Computed values

1. BaAl2O(BO3)2 (0001) in R32: DFT (r2SCAN) E_surf 0.77 J m⁻²
2. magnesium zirconium nitride MgZrN2 in Fd-3m, neutral vacant N site, N-rich conditions: DFT (r2SCAN) formation enthalpy 3.35 eV
3. La-Ir-Ga compound LaIr2Ga2 in P4/nmm, (101)-oriented surface: DFT (r2SCAN) (remark: on (101), nearest to Ir and La) E_FS(CH4 dissociation, adjacent fragments, r²SCAN) 0.01 eV
4. scandium nickel boride Sc3Ni7B2 in P6_3/mmc, (10-13)-oriented surface, spin-restricted: DFT (r2SCAN) E_surf 2.25 J m⁻²
5. CrVO4-type InPO4 in Cmcm: an optimally tuned hybrid (PBE-based) SR exact-exchange weight from optimal tuning 33.9 %, ⟨r²⟩ − ⟨r⟩² of the Wannier function used for tuning 0.89 Å²
6. Ge2P2Se6 in R-3, H interstitial: the study of a defect (r2SCAN+rVV10, against HSE06's band edges) formation energy of the defect with the Fermi level at mid-gap, under growth conditions that favour it 0.87 eV
7. TlBa2SbO6 in C2/m: hybrid DFT (HSE06) calculated E_g 1.49 eV
8. Hf4Nb2Pt6In4SnSb in C2: DFT (r2SCAN) volume 18.9 A^3/atom
9. cubic Zr2C: DFT (r2SCAN) total magnetic moment per atom 0.00 μ_B/atom
10. Ga3GeTe2 in R3m: r2SCAN+rVV10 shear modulus of elasticity 16 GPa, E 42 GPa
11. Li4BaSrCaSi2N6 (001) in C2: DFT (r2SCAN) E_surf 0.86 J m⁻²
12. cesium lead tin oxide Cs8Pb7SnO12 in Pm, (110)-oriented surface: DFT (r2SCAN) (remark: a learned potential puts a cut that couldn't be used 0.32 J/m² lower) IE (semilocal DFT) 4.14 eV, electron affinity (semilocal DFT) 1.55 eV
13. barium strontium telluride BaSrTe2 in P4/mmm: r2SCAN+rVV10 total magnetic moment per atom 0.00 μ_B/atom
14. Zn2GaSbN4 in Pc, vacant N site: a hydrogen-like model (on r2SCAN+rVV10's band mass) (remark: a hydrogen-like estimate) E_C − E_D (DD-RSH-CAM) 0.02 eV, DD-RSH-CAM energy separation between the deepest anion vacancy level and the nearer band edge 0.02 eV
15. lead titanium oxide PbTiO4 in I4_1md: hybrid DFT (HSE06) volume 12.0 A^3/atom
16. Ba7CoV6O21Cl4 in Cmcm: r2SCAN+U crystal density 4.56 g/cc, energy relative to competing phases -9 meV atom⁻¹
17. Sr4SiTeSe in I2_12_12_1: G0W0 with spin-orbit coupling calculated E_g 1.62 eV
18. Ti4GaGe3Sb3Te in Pm: DFT (r2SCAN) crystal density 7.03 g/cc, energy relative to competing phases 108 meV atom⁻¹, cohesive energy (E_coh) 4.02 eV atom⁻¹, Fermi-level density of states 0.54 per eV per atom
19. Mg-Ni-Ir-Zn compound MgNiIr4Zn2 in Pmm2: DFT (r2SCAN) total magnetic moment per atom 0.17 μ_B/atom
20. Ti33Ge2Si13 in I422: DFT (r2SCAN) compression modulus 144 GPa
21. Na4Si3B3O12I in P-43n: r2SCAN+rVV10 heat of formation -2.62 eV atom⁻¹
22. Rh3In2P in P4132: DFT (PBEsol) shear modulus of elasticity 34 GPa, E 97 GPa
23. CsAlO(TeO3) in Cmc2_1: DFT (r2SCAN) total magnetic moment per atom 0.00 μ_B/atom
24. barium tin sulfide BaSnS3 in Pnma, (011)-oriented surface: r2SCAN+rVV10 E_surf 0.56 J m⁻²